compound; symmetry; system; functional; remark; result
NbGaO4; #12; -; HSE06+BSE; -; "binding energy E_bind of the lowest momentum-direct exciton 1.010 eV; optical gap (lowest bright exciton) 4.671 eV; n(589 nm) with excitonic effects 2.154"
V2Sr3O8; #166; -2.4% biaxial strain in the (0001) plane; HSE06+BSE; -; "binding energy E_bind of the lowest momentum-direct exciton 1.827 eV; optical gap (lowest bright exciton) 3.692 eV; n(589 nm) with excitonic effects 2.042"
Rb2BeO2; I4/mmm; -; G0W0+BSE; -; "binding energy E_bind of the lowest momentum-direct exciton 0.966 eV; n(589 nm) with excitonic effects 1.656"
Zr3HfO8; I-42m; -; HSE06+BSE; -; "binding energy E_bind of the lowest momentum-direct exciton 0.345 eV; optical gap (lowest bright exciton) 5.562 eV; n(589 nm) with excitonic effects 2.266"
scheelite VLuO4; -; at 5 GPa; HSE06+BSE; doubtful; "binding energy E_bind of the lowest momentum-direct exciton 0.763 eV; optical gap (lowest bright exciton) 3.919 eV; n(589 nm) with excitonic effects 2.344"
CaGeP2O8; #12; -; HSE06+BSE; -; "binding energy E_bind of the lowest momentum-direct exciton 1.045 eV; n(589 nm) with excitonic effects 1.739"
MgK2ZnF6; Fm-3m; -; G0W0+BSE; -; "binding energy E_bind of the lowest momentum-direct exciton 2.550 eV; n(589 nm) with excitonic effects 1.416"
AgBF4; Cmcm; on the lattice of NaBF4; HSE06+BSE; -; "binding energy E_bind of the lowest momentum-direct exciton 2.403 eV; n(589 nm) with excitonic effects 1.534"
ZrSc2CaO6; #146; -; HSE06+BSE; -; "binding energy E_bind of the lowest momentum-direct exciton 0.909 eV; optical gap (lowest bright exciton) 5.312 eV; n(589 nm) with excitonic effects 2.131"
BaNb2O6; C2/m; -; G0W0+BSE; -; "binding energy E_bind of the lowest momentum-direct exciton 1.207 eV; optical gap (lowest bright exciton) 4.832 eV; n(589 nm) with excitonic effects 2.017"
antifluorite K2O; -; -; HSE06+BSE; -; "binding energy E_bind of the lowest momentum-direct exciton 0.787 eV; optical gap (lowest bright exciton) 2.860 eV; n(589 nm) with excitonic effects 2.085"
zircon-type HfSiO4; -; +3% biaxial strain in the (001) plane; HSE06+BSE; -; "binding energy E_bind of the lowest momentum-direct exciton 1.077 eV; optical gap (lowest bright exciton) 6.143 eV; n(589 nm) with excitonic effects 1.981"